Calculated properties

[DFT (r2SCAN)] AgCuF₃ [#15]: electron effective mass m* parallel to the reciprocal axis a* = 2.4 m_0, me* along b = 11 m_0, electron effective mass along [001] = 12 m_0
[DFT (r2SCAN)] F₁₁Rh₂Sr [#140]: ab-plane effective electron mass = 27 m_0
[DFT (r2SCAN)] gamma-O₂Te [#19]: electron effective mass along a = 0.53 m_0, me* along b = 0.78 m_0, electron effective mass along [001] = 0.97 m_0
[r2SCAN+U] CaMnO₆Te [#163]: ab-plane effective electron mass = 14 m_0
[DFT (r2SCAN)] O₆SrTeTi [#149]: ab-plane effective electron mass = 0.70 m_0, electron effective mass along [001] = 3.5 m_0
[r2SCAN+rVV10] Al₂Cl₆OSn [#14]: me* along b = 3.4 m_0, electron effective mass at 5° from the a axis = 3.5 m_0, electron effective mass along a direction 5° from the reciprocal axis c* = 7.7 m_0
[DFT (r2SCAN)] CaCuF₆K [#74]: me* along b = 2.2 m_0, electron effective mass along [001] = 39 m_0
[r2SCAN+rVV10] C₂₀H₂₄Cd₂Cl₄N₂O₄ [#2]: electron effective mass at 6° from the normal to the ac plane = 5.8 m_0, me* at 15° from c = 11 m_0, conduction-band effective mass 17° off the bc-plane normal = 28 m_0